DFT results

DFT (PBEsol) gives AlWN3 (space group P21/m) a mean distance between the aluminum site and the 6 closest atoms of 2.145 Å.

rVV10 predicts that Al2AsPSe8 (space group C2) has a mean distance between the aluminum site and the 6 closest atoms of 2.747 Å.

DFT (PBEsol) gives Sc2AlN3 (space group C2/m) a mean distance between the aluminum site and the 6 closest atoms of 2.124 Å.

r2SCAN meta-GGA gives CdAlF6 (space group R-3m) (with the lattice vectors of CdTlF6) a mean distance between the aluminum site and the 6 closest atoms of 1.809 Å.

DFT (PBEsol) gives BiAlTe3 (space group P21/m) a mean distance between the aluminum site and the 6 closest atoms of 2.820 Å.